1. 2×1-reconstructed Si(001), otherwise H-terminated, reaction Si2H6(g) → SiH3* + SiH3* (dissociative adsorption) at the two atoms of one dimer (bare Si and bare Si), 2.36 nm² surface cell: transition-state theory on HSE06-D3(BJ)//r2SCAN+rVV10 with a CCSD(T) cluster correction (remark: r2SCAN+rVV10 missed its lab check on barriers) log10(k/s⁻¹) from the adsorbed state at 800 °C 9.7, log10(k/s⁻¹) from the adsorbed state at 1000 °C 10.2
2. α-cristobalite SiO2(101) terminated by 4.9 non-geminal single silanol groups per nm², reaction O-Sn(NMe2)3* → O-SnH(NMe2)2* + MeN=CH2 (β-hydride elimination; following O-H* + Sn(NMe2)4 → O-Sn(NMe2)3* + HNMe2; the grafted Sn is bonded to one O of the surface), 1.63 nm² surface cell: transition-state theory on RPBE//r2SCAN+rVV10 (remark: not checked against measurements) log10 k (k in s⁻¹) at 100 °C -15.0, log10 k (k in s⁻¹) at 200 °C -9.1, log10 k (k in s⁻¹) at 300 °C -5.2, log10 k (k in s⁻¹) at 400 °C -2.5
3. otherwise adsorbate-free Si(001)-(2×1), reaction Cl* + H* → HCl(g) (recombinative desorption) at facing atoms of two dimer rows (Ge-Cl and Ge-H), 2.36 nm² surface cell: transition-state theory on rev-vdW-DF2//r2SCAN+rVV10 (remark: r2SCAN+rVV10 missed its lab check on barriers; a state with two lone dangling bonds may have a lower, spin-polarized form; the products lie above the transition state) log10 k (k in s⁻¹) at 400 °C 6.3, log10 k (k in s⁻¹) at 600 °C 8.0, log10 k (k in s⁻¹) at 800 °C 9.0, log10 k (k in s⁻¹) at 1000 °C 9.7